{"formula": "Si", "case": "technetium on a lattice site, charge +1, spin 1, about Td symmetry, nucleus: Si with 3 Si at 2.36 Å and 1 Tc at 2.42 Å, 2.42 Å from the atom with the most spin, mean of 4 alike", "xc": "HSE06", "remark": "not fully relaxed; the isotropic part lacks core polarization", "²⁹Si isotropic hf coupling (A_xx + A_yy + A_zz)/3 [MHz]": 29.4, "A_dip(²⁹Si) (A∥ = A_iso + 2A_dip) [MHz]": 2.39}
{"formula": "4H-SiC", "case": "manganese replacing silicon, 4H polytype, charge -1, spin 2, on the quasi-cubic site of Si, about Cs symmetry, nucleus: Si with 4 C at 1.85 to 1.90 Å, 3.12 Å from the atom with the most spin, mean of 2 alike", "xc": "r2SCAN on HSE06 geometries", "remark": "the isotropic part lacks core polarization", "²⁹Si isotropic hf coupling (A_xx + A_yy + A_zz)/3 [MHz]": -10.2, "A_dip(²⁹Si) (A∥ = A_iso + 2A_dip) [MHz]": -0.68}
{"formula": "alpha-quartz SiO2", "case": "hydrogen at an interstitial site, charge 0, spin 1/2, about C2 symmetry, nucleus: Si with 4 O at 1.61 Å, 3.62 Å from the atom with the most spin, mean of 2 alike", "xc": "PBEsol on HSE06 geometries", "remark": "this charge is never the stable one; the isotropic part lacks core polarization", "²⁹Si isotropic hf coupling (A_xx + A_yy + A_zz)/3 [MHz]": -3.93, "A_dip(²⁹Si) (A∥ = A_iso + 2A_dip) [MHz]": -0.47}
{"formula": "β-Si3N4", "sg": "P63/m", "case": "oxygen replacing nitrogen adjacent to boron replacing silicon, charge -1, spin 1/2, on the N site with 3 Si at a mean 1.74 Å, about C1 symmetry, nucleus: Si with 4 N at 1.71 to 1.80 Å and 1 B at 2.27 Å, 2.27 Å from the atom with the most spin", "xc": "r2SCAN on HSE06 geometries", "remark": "this charge is never the stable one; the isotropic part lacks core polarization", "²⁹Si isotropic hf coupling (A_xx + A_yy + A_zz)/3 [MHz]": -3.63, "A_dip(²⁹Si) (A∥ = A_iso + 2A_dip) [MHz]": -11.8}
{"formula": "sinoite (Si2N2O)", "case": "iron replacing silicon, charge +1, spin 3/2, about C1 symmetry, nucleus: Si with 1 O at 1.61 Å and 3 N at 1.71 to 1.76 Å, 3.14 Å from the atom with the most spin", "xc": "PBEsol on HSE06 geometries", "remark": "the ground state is unsure; the isotropic part lacks core polarization", "²⁹Si isotropic hf coupling (A_xx + A_yy + A_zz)/3 [MHz]": -6.17, "A_dip(²⁹Si) (A∥ = A_iso + 2A_dip) [MHz]": -0.82}